{"formula": "monoclinic Sb3ScSe4Te2", "sg": "No. 6", "xc": "PET-OMat-S+D3(BJ) (machine-learned potential)", "isotropic shear modulus μ (Hill approximation) [GPa]": 20.03, "modulus of elasticity (Hill average) [GPa]": 50.19, "polycrystalline Poisson's ratio ν (Hill average)": 0.253}
{"formula": "triclinic Mg4O12TiZr3", "sg": "No. 2", "xc": "HSE", "atomic volume [A^3/atom]": 11.0}
{"formula": "tetragonal Al4Mo(100) slab", "sg": "No. 87", "case": "13.1-Å-thick slab", "xc": "r²SCAN", "surface energy γ [J/m2]": 1.94}
{"formula": "rhombohedral CdMgS6Zn4", "sg": "No. 160", "case": "neutral vacant Cd site (Va_Cd), relative to the pure elements, supercell of 48 atoms", "xc": "LDA", "remark": "doubtful: it includes the strain energy of another functional's geometry", "energy of formation [eV]": 3.87}